Simulation summary

Calculations on the bond scission step NH2N* → NH2* + N* on the Mo/N-terminated (001) facet of β-Mo2N with harmonic transition-state theory on r2SCAN+rVV10//rev-vdW-DF2 (remark: the same calculation in rev-vdW-DF2 missed its lab check on barriers) yield a log10 of the forward rate constant in s⁻¹ (200 °C) of 10.9, a log10 of the forward rate constant in s⁻¹ (300 °C) of 11.4, a log10 of the forward rate constant in s⁻¹ (400 °C) of 11.7 and a log10 of the backward rate constant in s⁻¹ (300 °C, per site at unit coverages) of -5.6.
With binary-encounter-Bethe (BEB) theory on Hartree-Fock orbitals with an ωB97M-V threshold, we obtain for gaseous SiMe2(OMe)2 (name: dimethoxydimethylsilane) (remark: not checked against measurements) a total electron-impact ionization cross section at 100 eV of 16.5 Å², a total electron-impact ionization cross section at 200 eV of 13.4 Å², a total electron-impact ionization cross section at 500 eV of 7.99 Å² and a total electron-impact ionization cross section at 1000 eV of 4.87 Å².
Calculations on CCHCHC(O)CHC(a) → CCHCHCCHC(a) + O(a) on the Rh(111) facet with optB88-vdW//rev-vdW-DF2 (remark: the same calculation in rev-vdW-DF2 missed its lab check) yield an activation barrier from the adsorbed reactant of 0.81 eV.
With HSE06 hybrid DFT, we obtain for the arsenic-nitrogen pair (As(Si)–N(O)) in alpha-quartz O2Si (P3_221, #154) (in its lowest form at each charge) (remark: the supercell may bias an open shell's anisotropy; not checked against measurements) a transition level above the valence band top at a hydrostatic volume change of -1.5% (+1/0) of 1.584 eV, a transition level above the valence band top at a hydrostatic volume change of +1.5% (+1/0) of 1.556 eV, a transition level above the valence band top at -2% biaxial strain in the (001) plane (+1/0) of 1.611 eV, a transition level above the valence band top at +2% biaxial strain in the (001) plane (+1/0) of 1.519 eV, a transition level above the valence band top at -1% strain under uniaxial stress along [100] in the most favourable orientation (+1/0) of 1.585 eV and a transition level above the valence band top at +1% strain under uniaxial stress along [100] in the most favourable orientation (+1/0) of 1.554 eV.
Calculations on a Zn atom (neighbours O at 1.85, 1.88 and 1.95 Å; nearest metal Zn at 2.90 Å; 2.43 Å from the defect) at an O vacancy (charge +2; the missing O was bonded to 2 In and 2 Zn; nearest metals In at 2.2 Å, Zn at 2.3 Å, Zn at 2.4 Å, In at 2.6 Å and Zn at 3.4 Å) in amorphous indium-zinc oxide (1:2 In:Zn) with LAK on r2SCAN geometries (remark: such values missed their lab check; a learned potential made the glass; includes a lasting rearrangement of the glass) yield a quadrupole coupling C_Q of ⁶⁷Zn of 54.4 MHz and a field-gradient asymmetry η of 0.43.
With r2SCAN meta-GGA, we obtain for an O atom (bonded to 2 In and 1 Ga; 2.84 Å from the defect) at an O vacancy (charge 0; the missing O was bonded to 2 In and 1 Ga; nearest metals Ga at 1.6 Å, In at 2.0 Å, In at 2.2 Å, Ga at 3.0 Å and In at 3.5 Å) in amorphous indium-gallium oxide (3:1 In:Ga) (remark: not checked against measurements; a learned potential made the glass; with the core hole its sign may differ) an initial-state O 1s binding-energy shift (relative to its element's mean in the defect-free film) of 0.26 eV and an initial-state O 1s binding-energy shift (relative to the same atom without the defect) of 0.17 eV.
Calculations on the reaction of aqueous HF with Si(GeH3)(SiH3)(OH)-H (a cluster model of SiGe) that breaks the Si-H bond (3 further explicit waters, etchant at 1 mol/L, associative path) with ωB97M-V/SMD//B3LYP-D4 (remark: this method missed its lab check) yield an electronic energy of the reactant complex relative to the separated reactants of -32.3 kJ/mol, an electronic energy of the first transition state relative to the separated reactants (Si-F forms and 2 H transfers) of 3.3 kJ/mol, an electronic energy of the intermediate relative to the separated reactants (adduct) of -9.1 kJ/mol, an electronic energy of the second transition state relative to the separated reactants (Si-H breaks and H transfer) of 20.0 kJ/mol and an electronic energy of the product complex relative to the separated reactants of -101.9 kJ/mol.
Calculations on a Zn atom (bonded to 5 O; 3.03 Å from the defect) at interstitial H (charge +1; as a hydroxyl; nearest metals Ga at 2.5 Å, Zn at 2.6 Å, Zn at 2.6 Å, Ga at 2.7 Å and In at 2.7 Å) in amorphous 1:1:2 indium-gallium-zinc oxide with HSE06 on r2SCAN geometries (remark: such values missed their lab check; a learned potential made the glass) yield a quadrupole coupling C_Q of ⁶⁷Zn of -34.8 MHz.